## GeSbTe3 (P21/m)
HSE results
remark: doubtful: it includes the strain energy of another functional's geometry
formation energy: -0.05 eV/atom

## SnZnS2 (Cm), sheet, 1 layer
rev-vdW-DF2 results
remark: doubtful: it includes the strain energy of another functional's geometry
formation energy: -0.44 eV/atom

## Hf3CoGe2 (Pnma)
OFR2 results
remark: doubtful: it includes the strain energy of another functional's geometry
formation energy: -0.65 eV/atom

## CrIn2Se4 (Imma)
PET-OMat-S (machine-learned potential) results
formation energy: -0.48 eV/atom

## AuIn (Cmcm)
PET-OMat-S (machine-learned potential) results
formation energy: -0.24 eV/atom
measured: AuIn (phase not stated): formation enthalpy -10.8 kcal/mol (298.15 K)

## Y4InSe3 (I4/mmm)
BEEF-vdW results
remark: doubtful: it includes the strain energy of another functional's geometry
formation energy: -1.41 eV/atom

## Ti2Mo2Rh (I4/mmm)
HSE results
remark: doubtful: it includes the strain energy of another functional's geometry
formation energy: -0.56 eV/atom

## Sc3Pt2Ag3 (P-62m)
SevenNet-l3i5 (machine-learned potential) results
formation energy: -0.79 eV/atom

## MgCd2HgSeTe3 (P1)
PET-MAD-S 1.6+D3(BJ) (machine-learned potential) results
formation energy: -0.62 eV/atom

## AlGeTe3 (P-31m), sheet, 1-layer
r²SCAN results
remark: doubtful: it includes the strain energy of another functional's geometry
formation energy: -0.29 eV/atom

## TaV2Ge6 (C222)
r²SCAN results
formation energy: -0.14 eV/atom

## HfZrTa2Se8 (C2/m)
r2SCAN+D3(BJ) results
formation energy: -1.21 eV/atom

## Sr5Nb2V2O15 (P3m1)
HSE results
formation energy: -2.93 eV/atom

## Ge11C (C2)
r²SCAN results
formation energy: 0.37 eV/atom

## SrCaNiZn (R3m)
r2SCAN+rVV10 results
formation energy: -0.14 eV/atom

## CrW5Os2S8 (P1)
HSE results
formation energy: -0.18 eV/atom

## V2CoNi3 (C2)
r²SCAN results
formation energy: -0.14 eV/atom

## BaSrBiF2 (I4mm)
SevenNet-0 (machine-learned potential) results
formation energy: -2.67 eV/atom

## TiGeTe6 (C2/m), sheet, 1-layer
HSE06+D3(BJ) results
remark: doubtful: it includes the strain energy of another functional's geometry
formation energy: -0.16 eV/atom

## HfTi2C2 (R-3m)
HSE results
remark: doubtful: it includes the strain energy of another functional's geometry
formation energy: -0.86 eV/atom

## Cs2GeF2Br3Cl (Fmm2)
HSE results
formation energy: -1.82 eV/atom

## Sr3CaGe2S8 (C2)
GGA-PBEsol results
formation energy: -1.41 eV/atom

## TiNbGe (P-62m)
r2SCAN+SOC results
remark: doubtful: it includes the strain energy of another functional's geometry
formation energy: -0.63 eV/atom

## PbBiSbO6 (P312)
GGA-PBEsol results
formation energy: -1.24 eV/atom

## RhAuIn4 (P4/mmm)
r2SCAN+SOC results
remark: doubtful: it includes the strain energy of another functional's geometry
formation energy: -0.38 eV/atom

## Hf4AgAu3Cu16 (P-43m)
GGA-PBEsol results
formation energy: -0.26 eV/atom

## NbPo2H (R3m)
r2SCAN+rVV10+SOC results
remark: doubtful: it includes the strain energy of another functional's geometry
formation energy: -0.25 eV/atom

## Ga6Al4As3NP6 (C2)
PET-OMAD-S (machine-learned potential) results
formation energy: -0.43 eV/atom

## PtAl4Ge (P4/mmm)
r²SCAN results
formation energy: -0.51 eV/atom

## NbMo5 (C2/m)
PET-OMAD-S (machine-learned potential) results
formation energy: -0.05 eV/atom

## CdZn3S3Se (Cm)
PET-OMat-S (machine-learned potential) results
formation energy: -0.74 eV/atom

## NbVAu10 (C2/m)
HSE results
remark: not the ground state
formation energy: -0.04 eV/atom